DFT results

We ran r2SCAN on an I substitutional on Te (I_Te) (4-fold site) in Rh3Te8 (R-3) (substitution level 1/24) and found that its density of states within about 0.4 eV of the Fermi energy is 0.300 states/eV per atom.
We ran r2SCAN on a (101)-oriented surface of Nb5Mo4 (I4/mmm) (12.1 Å thin film) and found that its specific surface energy is 2.97 J/m2.
We ran mBEEF on a (001)-oriented surface of Ba2CuO4 (I4/mmm) (12.8 Å thin film) (remark: doubtful: it includes the strain energy of another functional's geometry) and found that its specific surface energy is 0.33 J/m2.
When a neutral Ge-on-Bi antisite (Ge_Bi) (5-fold site) in Ba2GeBi5 (I4mm) (relative to the pure elements, supercell of 32 atoms) is calculated with r2SCAN (remark: doubtful: the cells may differ in a second way, such as a distortion that only some of them made, so their differences needn't come from the stated change), the formation enthalpy is 0.40 eV.
When a Si substitutional on N (Si_N) (next to 3 In and 3 Sc) in ScInN2 (C2/c) (substitution level 1/16) is calculated with r2SCAN+D3(BJ), the substitution energy is 6.24 eV.
When a Ta substitutional on Sc (Ta_Sc) (10-fold site) in Sc3FeSi3 (C2/m) (substitution level 1/18) is calculated with r2SCAN, the substitution energy is 0.77 eV.
We ran PBEsol on a neutral vanadium vacancy defect (Va_V) in VAl4O7 (Cmcm) (relative to the pure elements, supercell of 48 atoms) and found that its formation enthalpy is 0.93 eV.
When a (100)-oriented surface of KLiS (P4/nmm) (17.1 Å thin film) is calculated with BLYP (remark: doubtful: it includes the strain energy of another functional's geometry), the specific surface energy is 0.33 J/m2.